DFT results

Task: estimate the r2SCAN meta-GGA result for PbSi2CGe2 (Imm2) (on the lattice of SnSi2CGe2).
Answer: lowest zone-center optical phonon frequency (negative if imaginary) 39.74 1/cm

Q: What does MACE-MPA-0 (machine-learned potential) give for Ta₂V₂CN₃ (P3m1)?
A: The lowest zone-center optical phonon frequency (negative if imaginary) is 77.13 1/cm.